DFT results

We ran r2SCAN+D3(BJ) on SnGeSe2S2 [P2/m] and found that its electron effective mass is 0.44 m₀. When an isolated sheet of MoO8TeZr [P3m1] (1 layer) is calculated with PBE, the electron effective mass is 1.99 m₀. We ran r2SCAN+D3(BJ) on Cl4Ti [C2/c] (remark: doubtful) and found that its electron effective mass is 5.26 m₀. We ran r2SCAN on ordered Al0.5Ga0.5Sb0.25As0.75 [Cmm2] and found that its electron effective mass is 0.10 m₀. When ordered Cs0.25Rb0.75GaS2 [C2] is calculated with PBE+D3, the electron effective mass is 0.32 m₀. We ran PBE+D3(BJ) on an isolated sheet of ordered In0.5Ga0.5S [P-3m1] (3 layers) and found that its electron effective mass is 0.20 m₀. When Ga4AlP4As [R3m] is calculated with PBEsol, the electron effective mass is 0.37 m₀. We ran PBEsol on ordered Ga0.25Al0.75P0.25Sb0.75 [Cm] and found that its electron effective mass is 0.09 m₀. When Ag2BaS4Ti [I222] is calculated with r2SCAN, the electron effective mass is 0.72 m₀. When ordered Mg0.5Zn0.5Te0.75Se0.25 [R3m] is calculated with PW91, the electron effective mass is 0.12 m₀. When TlPbI3 [Cmcm] is calculated with GLLB-SC, the electron effective mass is 0.40 m₀. When an isolated sheet of B2O3 [R-3c] (2 layers) is calculated with rev-vdW-DF2, the electron effective mass is 0.60 m₀. We ran PBE on LuO3Y [P3m1] and found that its electron effective mass is 0.46 m₀. We ran LDA on AsI6La [R3] and found that its electron effective mass is 1.47 m₀. When Ba2O6PbSn [I4/m] is calculated with mBJ, the electron effective mass is 0.30 m₀. We ran PBE+D3(BJ) on ordered Mo0.25W0.75Se3 [P4] (remark: doubtful: the gap is so narrow that the bands may be inverted) and found that its electron effective mass is 0.32 m₀. When GeSb2S2Te2 [R3m] is calculated with r2SCAN+rVV10 (remark: doubtful), the electron effective mass is 0.23 m₀. We ran PBEsol on CaMgSe8Sn2Zn2 [C2] and found that its electron effective mass is 0.19 m₀. When an isolated sheet of BiSbSe2Te [R3m] (1 layer) is calculated with r2SCAN+rVV10, the electron effective mass is 0.11 m₀. We ran PBE+D3(BJ) on an isolated sheet of Ga2S4Zn [R-3m] (2 layers) and found that its electron effective mass is 0.19 m₀. When an isolated sheet of FeOCl-type BrNZr (2 layers) is calculated with PBE+D3(BJ), the electron effective mass is 0.32 m₀. We ran PBEsol on TiSiO4 [F-43m] (remark: doubtful) and found that its electron effective mass is 3.58 m₀. When 1T-HfSe2 [P-3m1] is calculated with PBE+D3(BJ) (remark: doubtful: the gap is so narrow that the bands may be inverted), the electron effective mass is 0.40 m₀. When Cu3AgBr4 [P-43m] is calculated with AM05, the electron effective mass is 0.18 m₀.